DFT results

Fe-Co-Ni compound FeCo2Ni (space group No. 123) by DFT (PBE) → E_form 0.0 eV atom⁻¹
LiFeAs (lithium iron arsenide) (space group No. 129) by DFT (PBE) → E_form -0.4 eV atom⁻¹
WMoSe2S2 (space group P-6m2) by DFT (r2SCAN) (remark: doubtful: it includes the strain energy of another functional's geometry) → E_form -0.8 eV atom⁻¹
H2 O1 (space group No. 20) by SevenNet-l3i5+D3(BJ) (machine-learned potential) → E_form -1.0 eV atom⁻¹; vs expt.: H2 O1 (ice I (hexagonal), P63/mmc): formation enthalpy -292.72 kJ/mol (273 K)